Computed values

formula	symmetry	system	functional	remark	result
ZnMgBa2As4	I-4m2, tetragonal	-	r2SCAN	-	formation energy per atom -0.92 eV per atom
Bi2Zn2Mg	P-3m1, trigonal	-	PBEsol	-	mass per unit volume 7.641 g/cc; avg. NN distance r_NN 2.856 angstrom; lattice parameter a 4.404 angstrom; c 7.414 angstrom; mean Mg-site bond distance (CN = 6) 3.063 angstrom
V5RuGe2	P-4m2	-2.4% uniaxial strain along [100]	HSE03	-	mean density of states in a window of roughly ±0.2 eV centred on E_F 0.412 states/eV per atom; strain-induced change in total energy 8.590 meV/atom; uniaxial tensile stress (negative in compression) -9.081 GPa
Pt2K4Te3Se	Cm, monoclinic	-0.8% biaxial strain in the (100) plane	TASK	-	orientationally averaged effective hole mass (harmonic average) 1.585 m0
InCuPd4	C2/m, monoclinic	-	PET-OMAD-S (machine-learned potential)	without LO-TO splitting	top zone-centre optical mode 212 1/cm
Ni5PdFe2	Pbam, orthorhombic	+0.5% biaxial strain in the (001) plane	PBEsol	-	mean density of states in a window of roughly ±0.4 eV centred on E_F 0.884 states/eV per atom; spin polarization near E_F -63.23 %; maximum local spin moment 2.923 μ_B; strain-induced change in total energy 0.354 meV/atom; average in-plane stress (tensile positive) 1.239 GPa
AlCuY2	P4/mmm, tetragonal	-	PBEsol	-	single-crystal elastic constant C13 57.37 GPa; single-crystal elastic constant C33 107.3 GPa; single-crystal elastic constant C44 50.08 GPa; Poisson's ratio (Voigt–Reuss–Hill average) 0.269; longitudinal sound speed in the polycrystalline material 4.879 km s⁻¹; S-wave velocity of the polycrystalline material 2.742 km s⁻¹
RhCoFe6	P-4m2, tetragonal	-	MACE-MPA-0 (machine-learned potential)	-	G_H 79.52 GPa; Young's modulus (Voigt–Reuss–Hill average) 206.2 GPa; single-crystal elastic constant C11 335.6 GPa; single-crystal elastic constant C12 88.15 GPa; single-crystal elastic constant C13 86.61 GPa; single-crystal elastic constant C33 328.0 GPa
V5RuFe4	P4/mmm	-	SevenNet-l3i5 (machine-learned potential)	-	G_H 41.18 GPa; Young's modulus (Voigt–Reuss–Hill average) 115.9 GPa; single-crystal elastic constant C11 264.8 GPa; single-crystal elastic constant C12 184.6 GPa; single-crystal elastic constant C13 176.7 GPa; single-crystal elastic constant C33 277.2 GPa
CoRu2W	Pmm2, orthorhombic	-	SevenNet-l3i5 (machine-learned potential)	-	lowest zone-center optical phonon frequency (negative if imaginary) 64.75 1/cm
ZrHfSi2C4	P3m1, trigonal	-	MS2	-	median ħω of optical transitions 3.635 eV
Mg3CuN	Pm-3m	-	HSE06	-	mean density of states in a window of roughly ±0.2 eV centred on E_F 0.251 states/eV per atom; G_H 51.04 GPa; Young's modulus (Voigt–Reuss–Hill average) 126.1 GPa; single-crystal elastic constant C11 143.2 GPa; single-crystal elastic constant C12 47.30 GPa; single-crystal elastic constant C44 53.20 GPa
AlNi7	I4/mmm, tetragonal	-	PBEsol	without LO-TO splitting	top zone-centre optical mode 344 1/cm
cubic perovskite CaRbH3	-	+2.4% biaxial strain in the (001) plane, other dimensions held	TPSS	-	electron effective mass 0.52 m0
TiMoCo3Pt3	P-4m2	-	PBEsol	-	V/N 13.2 A^3/atom
Sn4B2TeSe	P-6m2, hexagonal	-	PBEsol	without LO-TO splitting	top zone-centre optical mode 351 1/cm